DFT results

| crystal | space group | case | method | result |
|---|---|---|---|---|
| Ca2LaSe3 | P-3m1 | S substituting for Se (next to 3 Ca and 3 La), 1 in 12 | r2SCAN meta-GGA | N(E) within ~0.4 eV of E_F 0.287 states/eV per atom |
| monoclinic MoNb10 | C2/m, monoclinic | (001) facet, 18.5 Å thick | r2SCAN meta-GGA | N(E) within ~0.2 eV of E_F 1.241 states/eV per atom |